Calculated properties

1. monoclinic ScGaAl₂N₄ (scandium gallium aluminum nitride) [#8]: GGA-PBEsol calculated band gap 3.12 eV
2. monoclinic Ta₃NbO₁₀ (tantalum niobium oxide) [#8]: evGW@r2SCAN calculated band gap 3.82 eV
3. rhombohedral InGaAl₃Sb₅ (indium gallium aluminum antimonide) [#160], biaxially strained by +1.5% in the (0001) plane: r²SCAN calculated band gap 0.40 eV
4. orthorhombic Cr-Ni compound Cr₃Ni [#65]: rev-vdW-DF2 calculated band gap 0.00 eV